Compound, Space group, Case, Functional, Electron affinity (EA) [eV], observed
AgBi3O2(PO4)2(001), "P1, no. 1", "O termination above BiO, from the bulk band edges", r2SCAN, 3.59, -
AgVOF4(001), "P21/c, no. 14", "F termination above F, from the bulk band edges", r2SCAN, 6.44, -
Ba6Hf5S16, I4/mmm, "(001) surface, ending in S over Ba, from the bulk band edges", r2SCAN+rVV10, 3.40, -
Ti3TaO8(001), "P2, no. 3", "2 O termination above Ti, Ti, 2 O, 2 O and Ta, from the bulk band edges", r2SCAN, 4.06, -
MgIn2F4(010), "C2/c, no. 15", "2 In termination above 2 F and MgF2, from the bulk band edges", HSE06, 2.65, -
PdSiSe3, C2/m, "(001) surface, ending in Se over Si, from the bulk band edges", r2SCAN+rVV10, 4.65, -
BeO(110), "P42/mnm, no. 136", "a half layer of Be2O2 termination above Be, from the bulk band edges", r2SCAN, -0.55, BeO (P63mc): electron affinity = 1.5 eV
KSn2Cl5, I4/mcm, "(001) surface, ending in half a plane of K over 2 Cl, from the bulk band edges", r2SCAN+rVV10, 2.20, -
BaCaCoN2(010), "C2/m, no. 12", "BaCaCoN2 termination above BaCaCoN2, from the bulk band edges", r2SCAN, 2.43, -
MgTiN2(100), "I41/amd, no. 141", "MgTiN2 termination above MgTiN2, from the bulk band edges", HSE06, 3.72, -
CdSe(11-20), "P63mc, no. 186", "CdSe termination above CdSe, from the bulk band edges", r2SCAN+rVV10, 4.95, "CdSe (hexagonal, P63mc): electron affinity = 4.95 eV"
glaserite-type Cs3NaMo2O8(0001), -, "a half layer of Na termination above Cs, from the bulk band edges", HSE06, -0.06, -